[HSE06 on r2SCAN geometries] InGaZnO4 in the amorphous phase, Ga atom (with a share of the trapped electrons; neighbours O at 1.88, 1.93 and 1.97 Å; nearest metal Ga at 3.12 Å; 1.76 Å from the defect) at an O vacancy (charge 0; the missing O was bonded to 1 In and 3 Ga; nearest metals Ga at 1.8 Å, Ga at 2.3 Å, Ga at 2.3 Å, In at 2.4 Å and Ga at 3.6 Å) (remark: such values missed their lab check; a learned potential made the glass; it may ionize in a larger cell): C_Q(⁷¹Ga) = 11.4 MHz, EFG tensor asymmetry = 0.51
[r2SCAN+rVV10] NH3 on clean NiO(100), intact molecule, surface coverage 0.73 nm^-2 (remark: not checked against measurements; no Hubbard U): adsorption energy (negative if bound) = -1.04 eV
[r2SCAN+rVV10] P21/c phase of ZrO2, in-plane lattice fixed to the polar phase's (101) plane at -1% biaxial strain, most stable orientation of this phase (remark: the monoclinic phase is strongly distorted): monoclinic β angle = 94.5 deg, cell volume per cation = 35.53 Å³, mean of the two in-plane normal stresses (positive in tension) = 1.4 GPa
[r2SCAN] O-doped wurtzite Al0.75Sc0.25N with O on 6.25% of anion sites and charge-compensating vacancies on 2.08% of cation sites, (0001)-oriented film at -2% biaxial strain, single Al35Sc12N45O3 special quasirandom structure, monodomain (remark: the same calculation in r2SCAN+rVV10 missed its lab check): piezoelectric charge constant d33,f of a clamped film, perpendicular to the film plane = 5.01 pm/V
[ωB97X-D3(BJ)] gas-phase ligand exchange via proton transfer MoF6 + (CH3)3CNH2 → Mo((CH3)3CNH)F5 + HF: reacting Mo-F bond length in reactant 1 = 1.82 Å, MBO(Mo–F) for the reacting bond in the first reactant = 0.97, Hirshfeld partial charge on the Mo atom of the first reactant = 1.15 e, reacting H-N bond distance in reactant 2 = 1.02 Å, H–N Mayer bond order in the second reactant (reacting bond) = 0.99
[r2SCAN-D4//ωB97X-D3(BJ)] gas-phase dissociation CrO2HEt → Cr(O)HEt + O (remark: not checked against measurements; the double hybrid and the other functionals disagree): BDE(0 K) = 5.79 eV
[transition-state theory on r2SCAN+rVV10] Cu2O(100) surface bearing 5.6 bridging OH groups per nm², representing the native oxide of copper, reaction O-H* + Ru(dmpd)2 → O-Ru(dmpd)* + Hdmpd (Ru(dmpd)2 = bis(2,4-dimethylpentadienyl)ruthenium), 1.43 nm² supercell, gas pressure 10 Pa (remark: this method missed its lab check on sticking probabilities; the saddle may be that of another motion): common logarithm of the net per-site reaction rate in s⁻¹ at 150 °C, competition from other reactions ignored = -2.4, common logarithm of the net per-site reaction rate in s⁻¹ at 250 °C, competition from other reactions ignored = -2.1, common logarithm of the net per-site reaction rate in s⁻¹ at 350 °C, competition from other reactions ignored = -1.8, common logarithm of the net per-site reaction rate in s⁻¹ at 450 °C, competition from other reactions ignored = -1.7
[LC-ωPBE-D3(BJ)/SMD//B3LYP-D4] the aqueous cleavage of the Ga-As bond of Ga(OH)2(H2O)-AsH2 (a cluster model of GaAs) by acid hydrolysis with H3O⁺, 3 further explicit waters, etchant at 1 mol/L, hydrolysis (remark: this method missed its lab check; in ωB97M-V/SMD it lies below a neighboring minimum, so is no barrier from that side; includes the metal's uptake of water; the metal may hold too few waters): G(TS2) − G(separated reactants) for the Ga–As bond-breaking step at 25 °C = 6.7 kJ/mol